When the (110) face of PbSSnTe (space group P21/m) (11.0 Å film) is calculated with r2SCAN+rVV10 (remark: doubtful: it includes the strain energy of another functional's geometry), the surface energy is 0.34 J m⁻².
When the (110) surface of RbHgF2Br (space group P21/m) (15.6 Å film) is calculated with DFT-LDA (remark: doubtful: it includes the strain energy of another functional's geometry), the surface energy is 0.25 J m⁻².
We ran HISS on the (11-20) face of Al2C2Ta3Zr (space group P3m1) (4.7 Å film) (remark: doubtful: it includes the strain energy of another functional's geometry) and found that its surface energy is 2.83 J m⁻².
We ran r2SCAN+rVV10 on the (010) surface of NiPS (space group Pca21) (11.0 Å film) and found that its surface energy is 0.53 J m⁻².
We ran r2SCAN meta-GGA on the (100) face of NbSbSi (space group P4/nmm) (5.4 Å film) and found that its surface energy is 1.77 J m⁻².
When the (010) surface of BaCu2P4 (space group Fddd) (10.0 Å film) is calculated with r2SCAN meta-GGA, the surface energy is 0.76 J m⁻².
When the (110) face of AuPdZr4 (space group P4/mmm) (4.7 Å film) is calculated with vdW-DF3-opt2 (remark: doubtful: it includes the strain energy of another functional's geometry), the surface energy is 1.86 J m⁻².
When the (10-10) face of Au3Rh2Zn4 (space group P-3m1) (11.1 Å film) is calculated with PET-OMat-S (machine-learned potential), the surface energy is 1.27 J m⁻².
We ran DFT (PBEsol) on the (001) face of tetragonal iron disilicide (10.2 Å film) and found that its surface energy is 2.30 J m⁻².
We ran r2SCAN+SOC on the (10-10) face of D019 SnTi3 (10.1 Å film) (remark: doubtful: it includes the strain energy of another functional's geometry) and found that its surface energy is 1.66 J m⁻².
We ran EAM (force field) on the (110) face of Ag3Au2Pd2 (space group C2/m) (11.0 Å film) and found that its surface energy is 1.44 J m⁻².
When the (010) face of HgTe3Zn2 (space group Imm2) (19.7 Å film) is calculated with vdW-DF3-opt2, the surface energy is 0.38 J m⁻².